Computed values

Task: estimate the GGA-PBEsol result for hexagonal potassium niobium sulfide KNbS$_{2}$ (P-6m2, No. 187).
Answer: θ$_{D}$^el 421.4 K

Task: estimate the HSE06 result for tetragonal intermetallic Rh$_{2}$ZnMg (P4/mmm, No. 123).
Answer: θ$_{D}$^el 404.9 K

Task: estimate the HSEsol result for cubic lutetium iron antimonide Lu$_{3}$FeSb (Pm-3m, No. 221).
Answer: θ$_{D}$^el 181.4 K

Task: estimate the GGA-PBEsol result for AuIrS2 (R-3m).
Answer: θ$_{D}$^el 248.4 K